compound, space group, functional, result
Ba3Mn2ZrO9, "P6_3/mmc, No. 194", r²SCAN+U, mean Bader charge (Ba) 1.60 e; mean Bader charge (Mn) 1.98 e; mean Bader charge (Zr) 2.61 e; mean Bader charge (O) -1.26 e
YbGeTe3, P-31m, r²SCAN+rVV10, mean Bader charge (Yb) 1.60 e; mean Bader charge (Ge) 0.34 e; mean Bader charge (Te) -0.65 e
Sc2Mg, "I4/mmm, No. 139", r2SCAN, mean Bader charge (Sc) 0.58 e; mean Bader charge (Mg) -0.68 e
PdBi, "P6_3/mmc, No. 194", r2SCAN, mean Bader charge (Pd) -0.43 e; mean Bader charge (Bi) 0.43 e